Task: estimate the DFT-r2SCAN result for Fe2Ir3RhPt3 (Cm) (remark: not the ground state; doubtful: it includes the strain energy of another functional's geometry).
Answer: energy of mixing ΔE_mix (reference states: Fe2Ir4Pt3 and Fe2Rh4Pt3, both in space group C2/m) -3.823 meV per atom

Task: estimate the DFT-HSE06 result for monoclinic Fe2Ir2Rh2Pt3 intermetallic (Cm) (remark: not the ground state; doubtful).
Answer: energy of mixing ΔE_mix (reference states: Fe2Ir4Pt3 and Fe2Rh4Pt3, both in space group C2/m) 5.814 meV per atom